{"compound": "Hf0.5Zr0.5O2/SiO2 gate stack on Si(001)", "system": "O atom (bonded to 1 Hf at 1.93 Å and 1 Zr at 1.99 Å with an angle of 102°; 2.4 Å from the defect's centre; 0.2 Å into the amorphous SiO2 from the SiO2/Hf0.5Zr0.5O2 interface nearest the channel's lower face) at interstitial H (charge -1; 2.2 Å into the amorphous SiO2 from the SiO2/Hf0.5Zr0.5O2 interface nearest the channel's lower face) in a stack", "method": "HSE06 ΔSCF", "remark": "atoms' shifts narrowly missed their lab check; one small model of the interface", "O 1s core-level shift relative to the mean binding energy inside the defect-free amorphous SiO2 on the channel's upper face [eV]": -2.75}
{"compound": "bare W(110)", "system": "O atom (bonded to H and O, and to W of the surface) of intact adsorbed H2O2, coverage 0.88 per nm²", "method": "PBEsol ΔSCF on r2SCAN+rVV10 geometries", "remark": "not checked against measurements; at best metastable, as a reacted form is lower", "O 1s core-level shift relative to O bonded to H and O in gas-phase H2O2 (adsorbate-free surface's work function added) [eV]": -2.93}